DFT results

1. wurtzite AlN, (C_{N} + C_{N}) complex, charge +3, spin 1/2, about Cs symmetry, nucleus: Al with 4 N at 1.87 to 1.91 Å, 3.8 Å from the atom with the most spin, mean of 2 alike: PBEsol on HSE06 geometries (remark: the isotropic part lacks core polarization) a_iso(²⁷Al) 5.55 MHz, b(²⁷Al) = (A_∥ − A_iso)/2 0.46 MHz
2. α-Al2O3 (R-3c), (Zn_{Al} + C_{O}) complex, charge 0, spin 1/2, about C1 symmetry, nucleus: Al with 5 O at 1.87 to 1.98 Å and 1 C at 1.94 Å, 1.94 Å from the atom with the most spin: HSE06 (remark: this charge is never the stable one; the isotropic part lacks core polarization) a_iso(²⁷Al) -37.6 MHz, b(²⁷Al) = (A_∥ − A_iso)/2 -0.47 MHz